Computed values

When the surface reaction RhH(CO)₄_ads → Rh(CO)₄_ads + H_ads on single-crystal Rh(111) is calculated with rev-vdW-DF2 (remark: this method missed its lab check; a bond is so stretched that an adsorbate may be little more than its pieces; it probably has a faster way to split), the activation barrier from the adsorbed reactant is 0.04 eV.
We ran optB88-vdW//rev-vdW-DF2 on the reaction Cu(P(CH3)3)(acac)* → Cu(CH3C(O)CHC(CH2)O)(P(CH3)3)* + H* on Al-terminated θ-CuAl2(001) precovered with 2.7 CH3CH(CH2)CH3 per nm² (1.83 nm² cell, acac: acetylacetonate) (remark: the same calculation in rev-vdW-DF2 missed its lab check on clean surfaces' barriers; the surface itself rearranges; a bond is so stretched that an adsorbate may be little more than its pieces; the layer rearranges into a higher form than its reference, and a lower one may exist; an adsorbed state may be short-lived; it may split as it lands; the search may have missed a lower arrangement of the layer) and found that its activation barrier from the adsorbed reactant is 1.82 eV.
We ran rev-vdW-DF2 on the decomposition of surface-bound Ir(CH₂CHCH₂)₃ to surface-bound Ir(CH₂CHCH₂)₂(CH₂CCH₂) and H on Ir(211) already carrying 5.5 H adatoms per nm² (1.82 nm² cell) (remark: this method missed its lab check on clean surfaces' barriers) and found that its activation barrier from the adsorbed reactant is 0.68 eV and its energy of the transition state less that on the clean surface, both relative to the gas is 1.36 eV.
We ran rev-vdW-DF2 on the reaction MoCp(CO)2(NO)* → MoCp(CO)(NO)* + CO* on Mo(111) (remark: this method missed its lab check; an adsorbate's ring lies on the surface, and has nearly left its metal; it probably has a faster way to split) and found that its activation barrier from the adsorbed reactant is 0.13 eV.
When the reaction Ru(cymene)(chd)* → Ru(cyclo[CH2CHCHCHCHCH])(cymene)* + H* on Ru(10-15) precovered with 5.9 CO per nm² (1.69 nm² cell, chd: 1,3-cyclohexadiene, cymene: p-cymene) is calculated with RPBE//rev-vdW-DF2 (remark: an adsorbate's ring lies on the surface, and has nearly left its metal; the barrier may be too high, as the path starts above the reactants' lowest state; the reactant is unbound in this method, so this means little), the activation barrier from the adsorbed reactant is 0.55 eV.
We ran r2SCAN+rVV10//rev-vdW-DF2 on the reaction SiH3CH3* → SiH2CH3* + H* on Ru/Si-terminated CsCl-type RuSi(110) precovered with 14.4 Si per nm² (0.97 nm² cell) (remark: the same calculation in rev-vdW-DF2 missed its lab check on clean surfaces' barriers) and found that its activation barrier from the adsorbed reactant is 0.76 eV and its energy of the transition state relative to the gas-phase reactant is 0.46 eV.
When CH₃CH₂CH* → CH₃CH₂C* + H* on the Mo/Si-terminated (110) surface of tetragonal MoSi₂ is calculated with optB88-vdW//rev-vdW-DF2 (remark: the same calculation in rev-vdW-DF2 missed its lab check), the activation barrier from the adsorbed reactant is 0.19 eV.
We ran RPBE//rev-vdW-DF2 on Al–C₂H₅ bond cleavage in adsorbed Al(C₂H₅), giving Al* + C₂H₅*, on Al/Ru-terminated RuAl(110) and found that its activation barrier from the adsorbed reactant is 1.23 eV.